Computed values

## amorphous SiO2/HfO2 with a mixed-oxide dipole layer (50% B, 50% Ho)
r2SCAN results
remark: a learned potential made the glass
added thickness: 2.28 Å
energy per cation from its crystalline oxide: -0.026 eV

## Fm-3m BaF2(110) on I4/m Ba2CaWO6(112)
r2SCAN+rVV10 with HSE06 band edges results
valence offset (film less substrate): -2.40 eV
conduction offset (film less substrate): 2.19 eV

## cubic AgBr(100) deposited on tetragonal Pb2ZrTiO6(110) [perovskite (100)]
r2SCAN+rVV10 results
work of separation: 0.920 J/m²
shortest distance across: 2.60 Å
interface dipole: 1.11 eV

## Ga2GeP4Zn (space group I-42m, No. 121)
G0W0@r2SCAN (with r2SCAN's spin-orbit coupling added) results
theoretical least direct gap by G0W0 with spin-orbit coupling: 2.07 eV
theoretical excess of the least direct gap over the band gap by G0W0 with spin-orbit coupling: 0.18 eV